DFT results

Crystal; Case; Functional; Remark; Standard Gibbs energy change at 25 °C [kJ/mol]
aqueous conversion of [Au(C6H4N3)(H2O)] (linear, singlet, ligand bound by 1 ring N) to [Au(C6H5N3)(OH)] (linear, singlet, ligand bound by 1 ring N, protonated at ring N); "balanced by liquid water; ligand, in any protonation state: benzotriazole"; r²SCAN-D4/SMD//B3LYP-D4 with no outer waters; not checked against measurements; -8.7
the aqueous conversion of [Ga(CH3N5)2(OH)2(H2O)2]⁺ (octahedral, singlet, ligand bound by 2 ring N, protonated at ring N ×2) to [Ga(CH3N5)2(OH)2(H2O)]⁺ (trigonal bipyramidal, singlet, ligand bound by 2 ring N, protonated at ring N ×2); "balanced by liquid water; ligand, in any protonation state: 5-aminotetrazolate"; PBE0-D3(BJ)/SMD//B3LYP-D4 with no outer waters; not checked against measurements; -6.7
the aqueous conversion of [Si(C2O4)2(OH)(H2O)]⁻ (octahedral, singlet, ligand bound by 4 carboxyl O) to [Si(C2O4)2(OH)]⁻ (trigonal bipyramidal, singlet, ligand bound by 4 carboxyl O); "balanced by liquid water; ligand, in any protonation state: oxalate"; ωB97M-V/SMD//B3LYP-D4 with no outer waters; not checked against measurements; -3.4
the aqueous conversion of [Cd(C2H2N3)(H2O)5]⁺ (octahedral, singlet, ligand bound by 1 ring N) to [Cd(C2H3N3)(OH)(H2O)3]⁺ (trigonal bipyramidal, singlet, ligand bound by 1 ring N, protonated at ring N); "balanced by liquid water; ligand, in any protonation state: 1,2,4-triazole"; r²SCAN-D4/SMD//B3LYP-D4 with no outer waters; not checked against measurements; 18.1
aqueous conversion of [Sb(OH)2(H2O)2]⁺ (seesaw, singlet) to [Sb(OH)2(H2O)]⁺ (trigonal pyramidal, singlet); any H2O consumed or released counted as liquid water; ωB97M-V/SMD//B3LYP-D4 with no outer waters; not checked against measurements; 11.9
aqueous conversion of [Zr(C2H5O7P2)(OH)(H2O)4] (dodecahedral, singlet, ligand bound by 3 phosphoryl O, protonated at alcohol O and phosphoryl O) to [Zr(C2H5O7P2)(OH)(H2O)3] (pentagonal bipyramidal, singlet, ligand bound by 3 phosphoryl O, protonated at alcohol O and phosphoryl O); "balanced by liquid water; ligand, in any protonation state: 1-hydroxyethane-1,1-diphosphonate"; ωB97M-V/SMD//B3LYP-D4 with no outer waters; not checked against measurements; -3.3
aqueous conversion of [Si(C2H3O2)(OH)4]⁻ (trigonal bipyramidal, singlet, ligand bound by 1 carboxyl O) to [SiO(C2H3O2)(OH)2]⁻ (tetrahedral, singlet, ligand bound by 1 carboxyl O); "balanced by liquid water; ligand, in any protonation state: acetate"; LC-ωPBE-D3(BJ)/SMD//B3LYP-D4 with no outer waters; not checked against measurements; 12.1
the aqueous conversion of [In(CN)(H2O)6]²⁺ (pentagonal bipyramidal, singlet, ligand bound by 1 C) to [In(CN)(H2O)5]²⁺ (octahedral, singlet, ligand bound by 1 C); "balanced by liquid water; ligand, in any protonation state: cyanide"; ωB97M-V/SMD//B3LYP-D4 with 12 explicit outer waters and a learned potential's vibrations; "not checked against measurements; unsure by about 10 kJ/mol"; 3.0
aqueous conversion of [MoO2(C2H4NO2)(OH)(H2O)] (distorted octahedral, singlet, ligand bound by 1 O on N and 1 carbonyl O, protonated at amide N) to [MoO2(C2H4NO2)(OH)] (square pyramidal, singlet, ligand bound by 1 O on N and 1 carbonyl O, protonated at amide N); "balanced by liquid water; ligand, in any protonation state: acetohydroxamate"; ωB97M-V/SMD//B3LYP-D4 with no outer waters; not checked against measurements; 0.8
aqueous conversion of [Ru(C3H6NO2)(H2O)4]²⁺ (octahedral, doublet, ligand bound by 1 amine N and 1 carboxyl O) to [Ru(C3H7NO2)(OH)(H2O)4]²⁺ (octahedral, doublet, ligand bound by 1 carboxyl O, protonated at amine N); "balanced by liquid water; ligand, in any protonation state: β-alaninate"; ωB97M-V/SMD//B3LYP-D4 with no outer waters; not checked against measurements; 14.6
aqueous conversion of [Co(OH)2(H2O)4] (octahedral, quartet) to [Co(OH)2(H2O)2] (tetrahedral, quartet); any H2O consumed or released counted as liquid water; ωB97M-V/SMD//B3LYP-D4 with no outer waters; not checked against measurements; -11.2
aqueous conversion of [Ni(NH3)3(OH)(H2O)2]⁺ (octahedral, triplet) to [Ni(NH3)3(OH)(H2O)]⁺ (square pyramidal, triplet); any H2O consumed or released counted as liquid water; r²SCAN-D4/SMD//B3LYP-D4 with no outer waters; not checked against measurements; 5.9
the aqueous conversion of [Fe(C3H6NO3)(H2O)4]²⁺ (octahedral, sextet, ligand bound by 1 alcohol O and 1 carboxyl O, protonated at amine N) to [Fe(C3H7NO3)(OH)(H2O)4]²⁺ (octahedral, sextet, ligand bound by 1 carboxyl O, protonated at alcohol O and amine N); "balanced by liquid water; ligand, in any protonation state: L-serinate"; r²SCAN-D4/SMD//B3LYP-D4 with no outer waters; not checked against measurements; 11.9
aqueous conversion of [In(C10H12N2O8)(H2O)2]⁻ (dodecahedral, singlet, ligand bound by 2 amine N and 4 carboxyl O) to [In(C10H12N2O8)(H2O)]⁻ (pentagonal bipyramidal, singlet, ligand bound by 2 amine N and 4 carboxyl O); "balanced by liquid water; ligand, in any protonation state: ethylenediaminetetraacetate"; LC-ωPBE-D3(BJ)/SMD//B3LYP-D4 with no outer waters; not checked against measurements; -25.2
the aqueous conversion of [Zn(C2H8N2)(OH)(H2O)2]⁺ (distorted trigonal bipyramidal, singlet, ligand bound by 2 amine N) to [Zn(C2H8N2)(OH)(H2O)]⁺ (tetrahedral, singlet, ligand bound by 2 amine N); "balanced by liquid water; ligand, in any protonation state: ethylenediamine"; LC-ωPBE-D3(BJ)/SMD//B3LYP-D4 with no outer waters; not checked against measurements; -12.5
aqueous conversion of [BiF(OH)(H2O)3]⁺ (distorted square pyramidal, singlet) to [BiF(OH)(H2O)4]⁺ (pentagonal pyramidal, singlet); any H2O consumed or released counted as liquid water; LC-ωPBE-D3(BJ)/SMD//B3LYP-D4 with no outer waters; not checked against measurements; 8.9
aqueous conversion of [Fe(C6H5N3)(H2O)5]²⁺ (octahedral, quintet, ligand bound by 1 ring N, protonated at ring N) to [Fe(C6H5N3)(H2O)4]²⁺ (trigonal bipyramidal, quintet, ligand bound by 1 ring N, protonated at ring N); "balanced by liquid water; ligand, in any protonation state: benzotriazole"; LC-ωPBE-D3(BJ)/SMD//B3LYP-D4 with no outer waters; not checked against measurements; 11.0
aqueous conversion of [Cu(C2O4)(OH)]²⁻ (linear, singlet, ligand bound by 1 carboxyl O) to [Cu(C2O4)(OH)]²⁻ (T-shaped, singlet, ligand bound by 2 carboxyl O); ligand, in any protonation state: oxalate; r²SCAN-D4/SMD//B3LYP-D4 with no outer waters; not checked against measurements; 2.6
the aqueous conversion of [As(C3H2O4)(OH)4]⁻ (trigonal bipyramidal, singlet, ligand bound by 1 carboxyl O) to [As(C3H3O4)(OH)5]⁻ (octahedral, singlet, ligand bound by 1 carboxyl O, protonated at carboxyl O); "balanced by liquid water; ligand, in any protonation state: malonate"; r²SCAN-D4/SMD//B3LYP-D4 with no outer waters; not checked against measurements; 12.8
aqueous conversion of C3H6NO2S⁻ (singlet, protonated at thiol S) to C3H6NO2S⁻ (singlet, protonated at amine N); ligand, in any protonation state: L-cysteinate; ωB97M-V/SMD//B3LYP-D4 with 12 explicit outer waters and a learned potential's vibrations; "not checked against measurements; unsure by about 10 kJ/mol"; 3.0
aqueous conversion of [Hf(C6H5O7)(OH)3]²⁻ (distorted octahedral, singlet, ligand bound by 1 alcohol OH and 2 carboxyl O, protonated at coordinated alcohol O) to [Hf(C6H5O7)(OH)3]²⁻ (octahedral, singlet, ligand bound by 1 alcohol O and 2 carboxyl O, protonated at carboxyl O); ligand, in any protonation state: citrate; PBE0-D3(BJ)/SMD//B3LYP-D4 with no outer waters; not checked against measurements; -0.9
the aqueous conversion of [Bi(C6H5N3)(OH)(H2O)6]²⁺ (distorted dodecahedral, singlet, ligand bound by 1 ring N, protonated at ring N) to [Bi(C6H5N3)(OH)(H2O)4]²⁺ (pentagonal pyramidal, singlet, ligand bound by 1 ring N, protonated at ring N); "balanced by liquid water; ligand, in any protonation state: benzotriazole"; r²SCAN-D4/SMD//B3LYP-D4 with no outer waters; not checked against measurements; -17.2
aqueous conversion of [Hf(C3H6NO2)(OH)3(H2O)] (distorted octahedral, singlet, ligand bound by 1 amine N and 1 carboxyl O) to [Hf(C3H7NO2)(OH)4] (trigonal bipyramidal, singlet, ligand bound by 1 carboxyl O, protonated at amine N); "balanced by liquid water; ligand, in any protonation state: β-alaninate"; PBE0-D3(BJ)/SMD//B3LYP-D4 with no outer waters; not checked against measurements; 16.2
aqueous conversion of [MoO2(C6H6O7)(OH)]⁻ (distorted octahedral, singlet, ligand bound by 1 alcohol O and 2 carboxyl O, protonated at carboxyl O ×2) to [MoO2(C6H6O7)(OH)(H2O)]⁻ (octahedral, singlet, ligand bound by 1 alcohol O and 1 carboxyl O, protonated at carboxyl O ×2); "balanced by liquid water; ligand, in any protonation state: citrate"; r²SCAN-D4/SMD//B3LYP-D4 with no outer waters; not checked against measurements; 8.7